{"compound": "ordered Hf0.75Zr0.25Fe (110)", "space_group": "P4/mmm", "system": "4.4 Å thick film", "method": "GGA-PBEsol", "γ_surf [J m⁻²]": 2.21}
{"compound": "B1 Cu1 Sc1 (100)", "space_group": "Cmcm", "system": "6.8 Å thick film", "method": "r2SCAN+D3(BJ)-ATM", "γ_surf [J m⁻²]": 2.58}
{"compound": "Al1 W2 (11-20)", "space_group": "P-3m1", "system": "11.1 Å thick film", "method": "HSE", "remark": "doubtful: it includes the strain energy of another functional's geometry", "γ_surf [J m⁻²]": 2.76}
{"compound": "Al1 As1 Cd1 Se1 (11-20)", "space_group": "R3m", "system": "4.1 Å thick film", "method": "LAK", "remark": "doubtful: it includes the strain energy of another functional's geometry", "γ_surf [J m⁻²]": 0.45}
{"compound": "Mg1 Sn1 Sr2 (110)", "space_group": "Fm-3m", "system": "14.2 Å thick film", "method": "HSE", "remark": "doubtful: it includes the strain energy of another functional's geometry", "γ_surf [J m⁻²]": 0.57}
{"compound": "Pb2 Sr1 Te3 (10-10)", "space_group": "P-3m1", "system": "11.9 Å thick film", "method": "r²SCAN", "γ_surf [J m⁻²]": 0.48}
{"compound": "orthorhombic calcium metagermanate perovskite (001)", "system": "10.5 Å thick film", "method": "rigid-ion Morse (force field)", "remark": "doubtful", "γ_surf [J m⁻²]": 1.87}
{"compound": "Zn2SnO4", "space_group": "Cmmm", "system": "(110) surface, 4.8 Å film", "method": "r²SCAN", "γ_surf [J m⁻²]": 0.57}
{"compound": "ordered In0.2Al0.8As0.2Sb0.8 (11-20)", "space_group": "R3m", "system": "8.7 Å thick film", "method": "HSE", "γ_surf [J m⁻²]": 0.53}
{"compound": "Cu2HgGeSe2Te2", "space_group": "Fmm2", "system": "(110) surface, 6.0 Å film", "method": "DFT-LDA", "remark": "doubtful: it includes the strain energy of another functional's geometry", "γ_surf [J m⁻²]": 0.71}
{"compound": "Al3 Co2 Ti1 (110)", "space_group": "P4/mmm", "system": "4.0 Å thick film", "method": "HSE", "remark": "doubtful: it includes the strain energy of another functional's geometry", "γ_surf [J m⁻²]": 1.56}
{"compound": "Ag4 Ba3 La1 (110)", "space_group": "P4/mmm", "system": "11.1 Å thick film", "method": "HISS", "remark": "doubtful: it includes the strain energy of another functional's geometry", "γ_surf [J m⁻²]": 0.46}